According to r²SCAN, chalcopyrite NaPN2 in I-42d, #122 has a high-frequency dielectric constant ε∞ (r2SCAN) of 3.78.

At the r²SCAN level, MgZn3Se4 in I-42m shows a high-frequency dielectric constant ε∞ (r2SCAN) of 5.75.

According to r²SCAN, SrLiAs in Pnma, #62 has a high-frequency dielectric constant ε∞ (r2SCAN) of 7.62.

At the r²SCAN level, Be2Si2As3P in C2 shows a high-frequency dielectric constant ε∞ (r2SCAN) of 9.41.